[binary-encounter-Bethe (BEB) theory on Hartree-Fock orbitals with an ωB97M-V threshold] gaseous VCl3(SH), name: trichloro(sulfanyl)vanadium (remark: not checked against measurements; its ionization threshold is unsure): electron-impact ionization rate coefficient (Maxwellian electrons, kT = 2 eV) = 2.2e-16 m³/s